Task: estimate the r²SCAN result for orthorhombic SrNi2B2 (Cmcm).
Answer: Sr 4d projected DOS at the Fermi level (states/eV per Sr atom) 0.30, Ni 3d projected DOS at the Fermi level (states/eV per Ni atom) 0.42 and B 2p projected DOS at the Fermi level (states/eV per B atom) 0.22

Q: What does r²SCAN give for monoclinic SnIr3Te5 (P2/m)?
A: The Sn 5s projected DOS at the Fermi level (states/eV per Sn atom) is 0.049, the Sn 5p projected DOS at the Fermi level (states/eV per Sn atom) is 0.10, the Ir 5d projected DOS at the Fermi level (states/eV per Ir atom) is 0.48, the Te 5s projected DOS at the Fermi level (states/eV per Te atom) is 0.078 and the Te 5p projected DOS at the Fermi level (states/eV per Te atom) is 0.29.

Q: What does r²SCAN give for Fe4Co5 (I4/mmm)?
A: The Fe 3d projected DOS at the Fermi level (states/eV per Fe atom) is 0.40 and the Co 3d projected DOS at the Fermi level (states/eV per Co atom) is 0.59.

Task: estimate the r2SCAN+rVV10 result for orthorhombic Sr2Bi3 (Immm).
Answer: Sr 4d projected DOS at the Fermi level (states/eV per Sr atom) 0.23, Bi 6s projected DOS at the Fermi level (states/eV per Bi atom) 0.035 and Bi 6p projected DOS at the Fermi level (states/eV per Bi atom) 0.57

Task: estimate the r²SCAN result for cubic Sr6BiO8 (Fm-3m).
Answer: Sr 4d projected DOS at the Fermi level (states/eV per Sr atom) 0.038, Bi 6s projected DOS at the Fermi level (states/eV per Bi atom) 0.70, Bi 6p projected DOS at the Fermi level (states/eV per Bi atom) 0.002 and O 2p projected DOS at the Fermi level (states/eV per O atom) 0.23

Task: estimate the r²SCAN result for monoclinic La2Y2Ru (C2/m).
Answer: La 5d projected DOS at the Fermi level (states/eV per La atom) 0.94, La 4f projected DOS at the Fermi level (states/eV per La atom) 0.097, Y 4d projected DOS at the Fermi level (states/eV per Y atom) 0.87 and Ru 4d projected DOS at the Fermi level (states/eV per Ru atom) 0.22

Q: What does r²SCAN give for monoclinic Hf2Se3 (Cc)?
A: The Hf 5d projected DOS at the Fermi level (states/eV per Hf atom) is 0.89 and the Se 4p projected DOS at the Fermi level (states/eV per Se atom) is 0.10.

Q: What does r²SCAN give for orthorhombic Ti4Mo3Pt (Pmmm)?
A: The Ti 3d projected DOS at the Fermi level (states/eV per Ti atom) is 0.85, the Mo 4d projected DOS at the Fermi level (states/eV per Mo atom) is 1.04 and the Pt 5d projected DOS at the Fermi level (states/eV per Pt atom) is 0.22.